With r2SCAN+rVV10, we obtain for an F atom (bonded to 2 Al of the surface; F-surface Al 1.75 to 1.78 Å) of reacted F2 (split into 2 × F (on Al)) on amorphous Al$_{2}$O$_{3}$ surface at a coverage of 7.2 F atoms per nm² (adsorption density 0.90 nm⁻²) (remark: one small patch, and a learned potential made the glass; the surface is metastable, as it has a lower form; other products may be lower) a height above the adsorbate-free surface's top heavy atom of -2.3 Å.